DFT results

double perovskite Y2CoMnO6(010) surface, 5.6 Å film / r2SCAN+rVV10 (remark: doubtful: it includes the strain energy of another functional's geometry) / surface energy σ: 1.67 J/m2
tetragonal Ni5SiAs (P4/mmm, no. 123) / rVV10 / average DOS within approximately ±0.4 eV of the Fermi level: 0.537 states/eV per atom